First-principles data

| formula | symmetry | case | theory | remark | result |
|---|---|---|---|---|---|
| Si–O scission in Si(OH)3-OH by HF2⁻(aq) | - | 4 extra explicit H2O, [etchant] = 1 M, associative pathway | B3LYP-D4/C-PCM | this method missed its lab check | ΔG at 25 °C from the lower to the upper of the two points defining the ωB97M-V barrier 53.3 kJ/mol |
| (0001) surface of β-Si3N4 bearing 6.0 NH2 and 6.0 NH per square nanometer | - | band of the antisymmetric C-H stretch of CH3 bonded to N (the higher in wavenumber of 2 such; one mode per cell) at the reacting site before the step N-Hf(NH2)(NEtMe)2* + NH3 → N-Hf(NH2)2(NEtMe)* + HNEtMe (earlier: Hf(NEtMe)4 binds at N-H and loses NEtMe as HNEtMe, then NH3 replaces the grafted group's NEtMe with NH2, releasing HNEtMe), in-plane cell area of 1.5 nm² | DFT (PBEsol) | not checked against measurements | IR band intensity per simulation cell (electric field along the surface normal) 0.1 km/mol |
| a Ge vacancy near the interface of SiO2 on Si0.75Ge0.25(110) strained to Si | - | 4.6 Å into the Si0.75Ge0.25 from interface 2, at a site bonded to 4 Si, Fermi level at the VBM of Si0.75Ge0.25, against Ge | hybrid DFT (HSE06) | one site in one model; not checked against measurements | E^f (q = -2) 4.32 eV |
| amorphous In-Zn-O with In:Zn = 2:1 | - | O atom (neighbours Zn at 1.93 Å (which has 4 O), Zn at 1.96 Å (5 O), In at 2.01 Å (5 O), Zn at 2.07 Å (5 O)), no defects, quench #2, broadening = 1 eV, energy calibrated to expt. ZnO peak | LAK with a full core hole on r2SCAN geometries | such values missed their lab check; a learned potential made the glass | O K-edge onset energy (σ = 0.25 Mb) 531.58 eV; centroid energy of the O K-edge absorption spectrum between 528 and 548 eV 538.92 eV; E_peak (O K-edge XAS, peak 1 of 3) 535.1 eV; E_peak (O K-edge XAS, 2nd of 3 peaks) 537.6 eV; hν at O K-edge XAS peak 3 of 3 545.9 eV |
| sphalerite ZnSe | - | P_Se, most stable geometry for each charge state | HSEsol | not checked against measurements | ε(0/+) − Ev 0.17 eV; dε(+1/0)/dP, referenced to the VBM -121 meV/GPa; linear pressure coefficient of E_CBM − ε(+1/0) 188 meV/GPa |
| ML TiOCl2 (structure type: NbOI2) | - | uniform switching path, fixed lattice constants | DFT (r2SCAN) | not checked against measurements | polarization switching barrier 132.34 meV per 8-atom cell |
| diffusion of the pair of substitutional Zn and a vacancy on Ru sites in bulk CsCl-type RuAl | - | - | DFT (r2SCAN) | not checked against measurements | migration energy 2.31 eV |
| hydroxylated m-HfO2(001) at a bridging OH coverage of 7.6 nm⁻² | - | surface Hf atom (bonded to 6 O, and to Cl of the adsorbate; 1.1 Å below the adsorbate-free surface's top heavy atom) beside the adsorbed product of the step O-H* + O-HfCl3* → (O)2HfCl2* + HCl (earlier: HfCl4 binds at O-H and loses Cl as HCl), coverage = 0.95/nm2 | r2SCAN+rVV10 | the product may have lower forms | shortest Hf–O bond length 2.07 Å; length of the longest hafnium–oxygen bond 2.27 Å; Hf–Cl bond length to the adsorbate 2.77 Å |
| amorphous InGaZnO_x (In/Ga/Zn molar ratio 4/2/3) | - | In atom (bonded to 4 O; to 5 O without the defect; 2.28 Å from the defect) at an O vacancy with one H 2.2 Å away (charge -1; as H on metal; the missing O was bonded to 2 In and 2 Ga; the metals nearest to the vacant site are In at 1.5 Å, Zn at 1.7 Å, In at 2.3 Å, Ga at 2.8 Å and Ga at 3.7 Å) | LAK on r2SCAN geometries | such values missed their lab check, which had only other elements; a learned potential made the glass; metals trap two of the electrons, and in HSE06 such forms are almost never as stable as charge +1 | C_Q(¹¹⁵In) -204 MHz |
| dried amorphous SiO2, with strained, exposed Si and 1.4 free OH per nm² | - | reaction O-H* + AlMe3 → O-AlMe2* + CH4 (first ligand exchange), A = 1.45 nm² per surface cell | transition-state theory on ωB97M-V//r2SCAN+rVV10 with a CCSD(T) cluster correction | r2SCAN+rVV10 missed its lab check on barriers; one patch of a glass that a learned potential made | log10(rate/s⁻¹) per free site from the gas at 1 Torr, 300 °C 4.4; log10(rate/s⁻¹) per free site from the gas at 1 Torr, 400 °C 3.8; log₁₀ of the first-order rate constant for reaction from the adsorbed state, in s⁻¹, at 100 °C 5.7; log₁₀ of the first-order rate constant for reaction from the adsorbed state, in s⁻¹, at 200 °C 7.0; log₁₀ of the first-order rate constant for reaction from the adsorbed state, in s⁻¹, at 300 °C 7.9; log₁₀ of the first-order rate constant for reaction from the adsorbed state, in s⁻¹, at 400 °C 8.5 |
| hexagonal La2O3 | P-3m1 | Y on La's site next to Zr on La's site, charge 0, spin 1/2, about Cs symmetry, nucleus: La with 7 O at 2.34 to 2.77 Å, 6.46 Å from the atom with the most spin, mean of 2 alike | hybrid DFT (HSE06) | this charge is never the stable one; the isotropic part lacks core polarization | ¹³⁹La isotropic hyperfine coupling constant 16.1 MHz; anisotropic ¹³⁹La hyperfine coupling constant b (A∥ = a + 2b) -0.28 MHz |
| amorphous InGaZnO4 of low density (5.53 g/cm³) | - | O atom (neighbours Ga at 1.79 Å (which has 4 O), Zn at 2.02 Å (4 O), In at 2.10 Å (6 O)), defect-free, quenched sample 8, 1 eV broadening, energy scale calibrated to ZnO's measured peak | r2SCAN with a full core hole | not checked against measurements; a learned potential made the glass | cross section at the 1st of 3 maxima in the O K-edge NEXAFS spectrum 1.11 Mb; peak absorption cross section at the oxygen K edge (2nd peak out of 3) 0.78 Mb; σ_peak (O K-edge XAS, peak 3 of 3) 0.38 Mb |
| pristine (111) facet of Rh | - | ordered monolayer of the alcohol C8H18O (R-OH → RO* + ½ H2, R = octyl) | BEEF-vdW on rev-vdW-DF2 geometries | not checked against measurements; a small difference, which magnifies errors | ΔE per added molecule (4.02 → 4.60 molecules/nm², ΔE < 0 favorable) 0.4 eV; ΔE per added molecule (4.60 → 5.36 molecules/nm², ΔE < 0 favorable) -0.2 eV |
| H at an O vacancy site in amorphous In Si oxide with In and Si in the atomic ratio 14:1 | - | site-averaged | r2SCAN + transition-state theory | a learned potential made the glass; not checked against measurements; in r2SCAN it would probably ionise first at some sites | log10(k/s⁻¹) for the lowest-barrier M–H → hydroxyl conversion at 100 °C, q = +1 0.2; log10(k/s⁻¹) for the lowest-barrier M–H → hydroxyl conversion at 250 °C, q = +1 3.8; log10(k/s⁻¹) for the lowest-barrier M–H → hydroxyl conversion at 400 °C, q = +1 5.9 |
| N on O's site in amorphous In-Zn oxide (In:Zn = 1:5) | - | at an O site originally bonded to Zn at 2.08 Å, Zn at 2.08 Å, In at 2.20 Å, In at 2.31 Å | DFT (r2SCAN) | a learned potential made the glass; not checked against measurements, and a related check on crystals missed; one site in one model; includes a lasting rearrangement of the glass | ε(-/+) − Ev 0.53 eV |
| HfZrO4 | Pc | N_O–W_Hf pair, ordered phase of the alloy, minimum-energy defect configuration at each q | DFT (r2SCAN) | not checked against measurements | relaxation volume of the defect with charge -1, electron chemical potential at the VBM 0.4 Å³; ΔV_rel (q = -1, EF = EC) -1.7 Å³ |